Computed values

When the Ruddlesden–Popper (RP) compound Ca₃Sn₂O₇ (stress-free, space group Cmc21, the ideal Ruddlesden-Popper cell's axes a ≤ b) is calculated with r²SCAN+rVV10 (remark: not checked against measurements), the mean bond angle at the anions that join octahedra is 146.7 degrees and the largest deviation of a cell angle from 90° is 1.7 degrees.

We ran r²SCAN+rVV10 on one Fe atom on free-standing graphene with a six-atom hole (one ring) whose 6 rim atoms are replaced by N (remark: not checked against measurements; the atom falls into the opening, which then holds it; leaving the opening costs more) and found that its barrier to pass through the sheet from where it lands is 0.00 eV.

When a Cl interstitial defect in LiNbO3-type LiTaO₃ is calculated with r²SCAN with HSE06 band edges (remark: a lower state may be missing; such peaks were too low in GaN), the emission peak if radiative (electron capture at charge 0) is 1.44 eV.

When hexagonal LaPdTl [P-62m] (r2SCAN structure) is calculated with r²SCAN+SOC, the product ρλ of resistivity and mean free path (constant mean free path, along a) is 30.5 ×10⁻¹⁶ Ω m², the product ρλ of resistivity and mean free path (constant mean free path, along c) is 13.5 ×10⁻¹⁶ Ω m² and the product ρλ of resistivity and mean free path (constant mean free path, from the conductivity's mean over directions) is 21.4 ×10⁻¹⁶ Ω m².

We ran LAK on r²SCAN geometries on GaAs (F-43m) with Mg on 3.7% of the Ga sites (8.1×10²⁰ cm⁻³) (periodic array of neutral dopants, at the undoped r2SCAN lattice, no spin-orbit coupling) (remark: the same calculation in HSE06 missed its lab check) and found that its rise of the absorption edge is 0.425 eV, its optical effective mass of the holes is 0.458 m_e and its unscreened plasma energy is 1.56 eV.

When the reaction W((CH3)3CN)2(N(CH3)2)2* + O* → W((CH3)3CN)2(CH3NCH2)(N(CH3)2)* + OH* on W(110) is calculated with rev-vdW-DF2 (remark: this method missed its lab check), the activation barrier from the separately adsorbed reactants is 1.63 eV.

We ran optB88-vdW//rev-vdW-DF2 on the elementary step IrF₆* + Al* → IrF₅* + AlF* on Ir(111) (remark: this method puts whole depositions too far uphill) and found that its reaction energy (each species adsorbed separately) is -3.03 eV.

When HI on clean Rh(111) (coverage 1.01 per nm², intact) is calculated with r²SCAN+rVV10 in VASP (remark: this method missed its lab check; at best metastable, as a reacted form is lower in r2SCAN+rVV10), the adsorption energy (negative if bound) is -0.95 eV.

When an O-vacancy center (2 adjacent O exchanged for 2 N) near the interface in model 2 of the all-amorphous SiO₂-on-InGaZnO₄ heterostructure (0.4 Å into the amorphous SiO2 from interface 1) is calculated with hybrid DFT (HSE06) (remark: one site in one model; includes a wider rearrangement of the stack; not checked against measurements), the passivation reaction energy (negative if exothermic) exchanging atoms with N2 molecules and O2 molecules (Fermi level at mid-gap of amorphous InGaZnO4) is 7.71 eV.

We ran ωB97M-V//ωB97X-D3(BJ) on loss of neutral N₂ from Mo(CO)(N₂)⁻ to form Mo(CO)⁻ in the gas phase (remark: not checked against measurements; a ground state's spin is unsure; spin-contaminated) and found that its dissociation energy at 0 K is 0.57 eV.

We ran r²SCAN-D4//ωB97X-D3(BJ) on GaCl(NH₂)(g) dissociating to GaCl(g) and NH₂(g) (remark: not checked against measurements) and found that its bond dissociation energy at 0 K is 1.41 eV.

We ran LAK on r²SCAN geometries on an O atom (bonded to 2 In and 1 Ga; 2.99 Å from the defect) at an O vacancy holding one H (charge +1; as H on metal; the missing O was bonded to 1 In, 1 Ga and 2 Zn; nearest metals Zn at 1.6 Å, In at 2.0 Å, Ga at 2.5 Å, Zn at 3.1 Å and Zn at 3.3 Å) in amorphous In-Ga-Zn oxide (In:Ga:Zn = 1:1:2) (remark: such values missed their lab check; a learned potential made the glass; includes a lasting rearrangement of the glass) and found that its quadrupole coupling C_Q of ¹⁷O is 4.49 MHz.

When As in place of one N atom in the top plane of the TiN(100) surface (As relaxes off the site) is calculated with rev-vdW-DF2, the height of As above the clean surface's top atoms is 1.26 Å, the displacement of As from the lattice site is 1.26 Å, the distance from As to the nearest Ti is 2.61 Å, the Bader charge of As is -1.19 e and the largest displacement of a host atom is 0.13 Å.

When protonation of adsorbed acac by NH₃* to form Hacac* and NH₂* on Ni(111) (Hacac: acetylacetone (enol), acac: acetylacetonate) is calculated with RPBE//rev-vdW-DF2 (remark: not checked against measurements), the reaction energy (each species adsorbed separately) is 0.50 eV.

When the gas-phase reaction Cd(NMe2)2 → CdH(NMe2) + MeN=CH2 is calculated with r²SCAN-D4//PBE0-D3(BJ) (remark: not checked against measurements), the activation enthalpy at 298 K (one step) is 159.6 kJ/mol.

When an O vacancy holding one H in amorphous In-Ga-Zn oxide (In:Ga:Zn = 4:2:3) (mean over sites) is calculated with hybrid DFT (HSE06) (remark: a learned potential made the glass; not checked against measurements; leaves out levels buried in the valence band, so may be too shallow; some of its traps are shallow in r2SCAN, and may ionise in a larger cell), the filled Kohn-Sham defect level relative to the conduction band minimum (charge -1) is -0.78 eV.

We ran DFT (PBEsol) on In-doped wurtzite GaN with In on 8.33% of cation sites (stress-free, one quasi-random Ga44In4N48 cell) (remark: not checked against measurements) and found that its static permittivity perpendicular to c (at fixed strain) is 10.44 and its static permittivity along c (at fixed strain) is 11.57.

We ran PBEsol + Landauer transport on Ta substituting for Al at the Σ3 (112)[1-10] symmetric tilt grain boundary in CsCl-type NiAl (4.98 solute atoms per nm²) (remark: the same calculation in r2SCAN missed its lab check on pure metals' clean boundaries; may not be converged) and found that its specific resistance added to the clean boundary's is 0.805 fΩ m², its specific resistance is 1.09 fΩ m², its mean electron reflection probability is 53.3 % and its Landauer conductance per area is 0.4907 ×10¹⁵ S/m².

We ran DFT (PBEsol) on an anatase TiO₂ supercell of 8 formula units with 1 La and 1 Ta substituting for Ti (lowest arrangement found, stress-free, space group P1, the ideal anatase cell's axes a ≤ b, single domain at 0 K and fixed strain) (remark: the same calculation in r2SCAN+rVV10 missed its lab check; the cell is polar, so this may be a frozen ferroelectric's response) and found that its permittivity between fields of ±1 MV/cm (along a) is 50.8, its polarization induced by 1 MV/cm (along a, in the stiffer sense) is 4.39 μC/cm², its energy density stored at 1 MV/cm (along a, in the stiffer sense) is 2.16 J/cm³, its polarization induced by 1 MV/cm (along a, in the softer sense) is 4.43 μC/cm² and its energy density stored at 1 MV/cm (along a, in the softer sense) is 2.21 J/cm³.

We ran r²SCAN+rVV10 on r²SCAN geometries on Zn_i in amorphous MgAl₂O₄ (charge +1, Fermi level at mid-gap, mean over cells' lowest sites) (remark: not checked against measurements; a learned potential made the glass) and found that its solution energy (against bulk Zn) is 1.40 eV and its solution energy (against a free Zn atom) is -0.28 eV.

We ran CCSD(T)//ωB97X-D3(BJ) on gaseous Sb(OEt) (name: ethoxoantimony) (remark: not checked against measurements) and found that its vertical ionization energy is 7.72 eV, its adiabatic ionization energy is 7.57 eV, its vertical electron affinity is 1.02 eV, its adiabatic electron affinity is 1.16 eV and its anion vertical detachment energy is 1.19 eV.

When gas-phase dissociative attachment (e + SeO(OH) → OH + SeO⁻) is calculated with CCSD(T)//ωB97X-D3(BJ) (remark: not checked against measurements), the thermochemical threshold energy at 0 K is 1.17 eV.

When the dissociation of star-shaped C4* into CCC* and C* on Si-terminated TaSi₂(10-12) (star-C4: three bare carbon atoms around a fourth) is calculated with harmonic transition-state theory on RPBE//rev-vdW-DF2 (remark: the surface itself rearranges; a lower minimum than the products' lies just after the saddle), the log10 of the backward rate constant in s⁻¹ (300 °C, per site at unit coverages) is 7.5.

We ran LDA on r²SCAN+rVV10 geometries on a nitrogen vacancy located in the (10-10) 180° domain wall of wurtzite-structure GaN (the zigzag inversion boundary IDB*, charge +3, one defect per 99 Å² of wall, wall moving held flat) (remark: not checked against measurements) and found that its barrier for the same area of wall without the defect is 3.459 eV.

We ran CCSD(T) with measured sublimation enthalpies and rev-vdW-DF2's formation energy of the solid on the formation of Ir₂Al₉(s) + 6 Al(CH₃)F₂(g) + 9 CH₃(g) + 15 CH₄(g) from 2 IrF₆(g) + 15 AlH(CH₃)₂(g) and found that its reaction enthalpy at 298 K is -38.52 eV.

When gaseous TeH(SH) (name: hydrido(sulfanyl)tellurium) is calculated with ωB97M-V//ωB97X-D3(BJ) (remark: not checked against measurements), the vertical ionization energy is 8.88 eV, the adiabatic ionization energy is 8.43 eV, the vertical electron affinity is 0.01 eV, the adiabatic electron affinity is 1.05 eV and the anion vertical detachment energy is 2.00 eV.

We ran r²SCAN on HSE06 geometries on the Hf vacancy in monoclinic HfO₂ [P2₁/c] (charge -1, spin 1/2, about C1 symmetry, nucleus: Hf with 7 O at 2.02 to 2.26 Å, 3.1 Å from the atom with the most spin) (remark: the state is in doubt; the isotropic part lacks core polarization) and found that its isotropic ¹⁷⁷Hf hyperfine coupling a is -7.00 MHz and its axial ¹⁷⁷Hf hyperfine coupling b (A∥ = a + 2b) is 0.50 MHz.

We ran PBE0-D3(BJ) on gaseous Cu(hfac)(NCMe) (NCMe: acetonitrile, hfac: hexafluoroacetylacetonato) and found that its shortest Cu-O distance (centre to ligand) is 1.970 Å, its longest Cu-O distance (centre to ligand) is 1.977 Å, its Cu-N distance (centre to ligand) is 1.819 Å, its intrinsic atomic orbital charge on the central Cu is 0.76 e and its Bader charge on the central Cu is 0.79 e.

When a C atom (in C2H6N; bonded to 3 H and N; one of 2 alike) of the adsorbed product of the step SiMe3* → SiMe2* + Me* (earlier: SiMe3(NMe2) dissociates at its bond to NMe2) on bare Cu(111) (coverage 1.14 per nm²) is calculated with RPBE ΔSCF on r²SCAN+rVV10 geometries (remark: its lab check passed, but had no case like this; the product may have lower forms), the core-level C 1s binding energy (from the Fermi level, calibrated to one measured line) is 285.06 eV.

When the aqueous reaction SiF3(CH3) + H3PO4 → CH4 + SiF3(OP(O)(OH)2) (undissociated molecules at 1 mol/L in pure water, no explicit solvent) is calculated with ωB97M-V/C-PCM//B3LYP-D4 (remark: checked against only a few measurements), the Gibbs energy of reaction at 25 °C is -65.6 kJ/mol.

When an O atom (neighbours Zn at 1.91 Å (which has 4 O), Zn at 1.96 Å (4 O), Zn at 2.01 Å (4 O), Zn at 2.02 Å (4 O); 3.06 Å from the defect) at an O vacancy (charge +1; the missing O was bonded to 4 Zn; nearest metals Zn at 2.0 Å, Zn at 2.0 Å, Zn at 2.1 Å, Zn at 2.2 Å and Zn at 2.8 Å) in amorphous oxide of Ga and Zn in the atomic ratio 1:5 is calculated with LAK on r²SCAN geometries (remark: a learned potential made the glass; it may ionize in a larger cell; this form is never the stable one in HSE06), the net s spin on the atom (in its PAW sphere) is 0.006 electrons and the net p spin on the atom (in its PAW sphere) is 0.035 electrons.

We ran ωB97M-V//ωB97X-D3(BJ) on gaseous NiF(dmamp) (name: (1-dimethylamino-2-methyl-2-propoxo)fluoronickel) (remark: not checked against measurements; the double hybrid and the other functionals disagree) and found that its vertical electron affinity is 0.48 eV.